DFT results

Formula & Symmetry & Case & Method & Remark & Result \\
\hline
the second transition state in the aqueous cleavage of the Si-C bond of Si(OH)2F-CH2SiH3 (a cluster model of SiC or SiCO) by NH2O⁻ & - & 3 further explicit waters, etchant at 1 mol/L, associative path; at this point: Si-O forms & B3LYP-D4/C-PCM & - & silicon–carbon separation along the bond to the leaving group 1.920 Å; unsigned wavenumber of the imaginary mode 86 cm-1; bond-forming Si–O distance 2.283 Å; angle between the incoming and leaving groups at the reaction center 175 ° \\
transition state of the gas-phase silylation Pt(CH3)2(cod) + SiH2Cl2 → Pt(SiHCl2)(CH3)(cod) + CH4 & - & singlet path, step 1 of 2; cod: 1,5-cyclooctadiene & ωB97X-D3(BJ) & - & imag. freq. (abs. value) 94 cm-1; Pt–H bond length (additional bond between the reactants) 1.82 Å; Pt–H Mayer BO (additional inter-reactant bond) 0.21; Hirshfeld charge of the first reactant fragment 0.13 e \\
amorphous In$_2$O$_3$ (a-In$_2$O$_3$) & - & nearest metal to an H on metal at an O vacancy holding two H (charge +2) & LAK ΔSCF on r2SCAN geometries & not checked against measurements; a learned potential made the glass & 1σ spread of the In 3d core-level binding-energy shift over 7 sites where that atom is In 0.19 eV \\
rutile GeO$_2$ & - & Cd$_{Ge}$ defect, charge 0, spin 1, about D2h symmetry, nucleus: O with 3 Ge at 1.87 to 1.91 Å, 4.44 Å from the atom with the most spin, mean of 8 alike & HSE06 hybrid DFT & - & ¹⁷O principal hyperfine coupling constant (smallest in magnitude) 0.64 MHz; intermediate-magnitude principal value of the ¹⁷O hyperfine tensor 0.78 MHz; oxygen-17 hyperfine interaction tensor eigenvalue farthest from zero -4.67 MHz; core-polarization contribution to the ¹⁷O isotropic hyperfine coupling constant 1.38 MHz \\
gas-phase dissociative electron attachment e⁻ + FeCpEt(CO)2 → FeCp(CO)2⁻ + C2H5 & - & - & B2GP-PLYP-D3(BJ)//ωB97X-D3(BJ) & not checked against measurements; the double hybrid and the other functionals disagree & thermochemical onset at 0 K -0.70 eV \\
HfO$_2$ & Pca2$_1$ & nearest-neighbor Mg$_{Hf}$–N$_{O}$ pair, charge +2, spin 1/2, on the O site with 3 Hf at a mean 2.10 Å, about C1 symmetry, nucleus: Mg with 6 O at 1.93 to 2.36 Å and 1 N at 2.29 Å, part of the defect, 2.29 Å from the atom with the most spin & DD-PBE0 on HSE06 geometries & the electron may be partly the host's own; the isotropic part lacks core polarization & isotropic part of the ²⁵Mg hyperfine tensor 2.01 MHz; anisotropic ²⁵Mg hyperfine coupling constant b (A∥ = a + 2b) 0.18 MHz \\
Bi at the Σ13 (320)[001] symmetric tilt grain boundary in fcc Cu & - & solute concentration at the boundary of 1 atom/0.69 nm² & r2SCAN meta-GGA & only its sign was checked against measurements & Rice-Wang strengthening energy per solute atom (positive = strengthening, negative = embrittling), solute in its most stable site on either fracture surface -1.82 eV; work of separation with solute minus that without, per area (solute at the most stable site of either fracture surface) -0.42 J/m2 \\
gas-phase reaction Ru(Me-amd)2(CO)2 → Ru(Me-amd)(CO)2 + Me-amd & - & Me-amd: N,N'-dimethylacetamidinate & a collision-limit estimate on ωB97M(2)//PBE0-D3(BJ) with Lindemann falloff & not checked against measurements & upper-limit log10 k (k in s⁻¹) at 300 °C with 100 Pa of N$_2$ as bath gas -9.2 \\
amorphous indium-gallium oxide (3:1 In:Ga) & - & O atom (bonded to 3 In; 3.04 Å from the defect) at an O vacancy (charge 0; the missing O was bonded to 3 In; nearest metals In at 1.6 Å, In at 2.2 Å, In at 2.6 Å, In at 2.8 Å and Ga at 3.0 Å) & r2SCAN meta-GGA & such values missed their lab check; a learned potential made the glass & ¹⁷O quadrupole coupling constant (C_Q) 4.63 MHz; η$_Q$ 0.24 \\
LiRh3 & Imm2 & - & r2SCAN with spin–orbit coupling + Boltzmann transport & the same calculation in r2SCAN missed its lab check & a-axis phonon-limited resistivity at 295 K 7.65 micro-ohm cm; ρ$_b$(295 K), phonon-limited 19.6 micro-ohm cm; electrical resistivity due to phonon scattering at 295 K, current along c 12.6 micro-ohm cm; ρ$_{ph}$,avg at 295 K (average over directions) 11.5 micro-ohm cm \\
a-InGaZnO$_4$ (6.9 OH/nm²) & - & N atom (in C6H19N3OTa; bonded to 2 C and Ta; one of 2 alike) of the adsorbed product of the step O-Ta(NMe2)4* + H2O → O-Ta(NMe2)3(OH)* + HNMe2 (earlier: Ta(NMe2)5 binds at O-H and loses NMe2 as HNMe2), surface coverage 0.86 nm⁻² & PBEsol ΔSCF on r2SCAN+rVV10 geometries & not checked against measurements; one small patch, and a learned potential made the glass; the surface is metastable, as it has a lower form; the product may have lower forms & ΔBE(N 1s) referenced to N with 2 C neighbors and one Ta neighbor in gaseous Ta(NMe2)5, 5-atom average -0.25 eV \\
interstitial O near the interface of SiO2 on the polar faces of Al0.25Ga0.75N & - & 5.7 Å into the amorphous SiO2 from interface 2, the N face, (000-1), of Al0.25Ga0.75N against SiO2, bonded to 1 O + 1 Si at charge +1, bonded to 1 Ga + 1 Si at charge -2 & HISS & one site in one model; the same calculation in HSE06 missed its lab check & thermodynamic charge-state transition energy (+1/0) from the valence band top of Al$_{0.25}$Ga$_{0.75}$N 0.75 eV \\
7 at.% F-doped silica glass (SiOF) modeled as Si$_{36}$F$_8$O$_{68}$ & - & reaction Si-O + H2S → Si-SH + H-O of one molecule with one Si-O bond, at one 1.59 Å bond picked as typical, with the attacked Si bonded to 1 F and 3 O, and the leaving O to 2 Si at an angle of 153° to the bond, with the molecule beside it, before it reacts & r2SCAN+rVV10 & the glass is a bond-switching model & Si–O distance (attacked atom to leaving atom) 1.59 Å; interatomic distance from the attacked Si center to the S of the reacting molecule 3.96 Å; d(S_molecule–H_transferred) 1.34 Å; distance between the leaving-group oxygen and the transferring hydrogen 3.16 Å \\
α-cristobalite SiO$_2$(101) slab with single (Q3) silanols at a coverage of 4.9 nm⁻² & - & C atom (in C10H26MoN3O; bonded to 3 H and C; one of 6 alike) of the adsorbed product of the step O-Mo(NtBu)2(NMe2)* + H2O → O-Mo(NtBu)(NHtBu)(NMe2)(OH)* (earlier: Mo(NtBu)2(NMe2)2 binds at O-H and loses NMe2 as HNMe2), surface coverage 0.61 nm⁻² & PBEsol ΔSCF on r2SCAN+rVV10 geometries & its lab check passed, but had no case like this; the product may have lower forms & E$_B$(C 1s) (adsorbate-free surface E$_{vac}$ = 0, calibrated to one experimental line) 290.47 eV \\
alpha-Al$_2$O$_3$ & R$\bar{3}$c & nearest-neighbor Mg$_{Al}$–Y$_{Al}$ pair, charge +1, spin 1, about C1 symmetry, nucleus: Mg with 5 O at 1.88 to 2.41 Å, part of the defect, 2.51 Å from the atom with the most spin & PBEsol on HSE06 geometries & - & e²qQ/h for ²⁵Mg 14.8 MHz; ∫(ρ↑ − ρ↓) dV over the atom's Voronoi cell 0.002 electrons \\
Si–N bond rupture upon NH$_3$ attack on the silicon nitride model compound Si(OH)$_3$-NH$_2$ in aqueous media & - & 3 extra explicit H2O, [etchant] = 1 M, associative pathway & ωB97M-V/SMD//B3LYP-D4 & this method missed its lab check; ωB97M-V's Si-N barriers are far below those from measured etch rates & Gibbs free energy barrier at 25 °C (largest rise from the reactants or any preceding minimum) 50.8 kJ mol⁻¹; log10 of the per-bond transition state theory rate in s⁻¹ at 25 °C in 1 M etchant 3.9; common logarithm of the per-bond second-order rate constant k$_2$ in L mol⁻¹ s⁻¹ (Eyring theory, 25 °C, infinite dilution) 3.9 \\